First-principles data

Within RPBE, a dangling bond on a Ge atom back-bonded to two Ge and one Si, near the interface between SiO$_2$ and unstrained Si$_{0.25}$Ge$_{0.75}$(001) (0.5 Å into the Si0.25Ge0.75 from interface 2, total charge 0, reaction: Ge• + H2 → Ge-H + H) (remark: one path at one site in one model; the released atom ends up bonded, not free; the same calculation in HSE06 missed its lab check) is found to have an activation energy of the reverse reaction of 0.76 eV.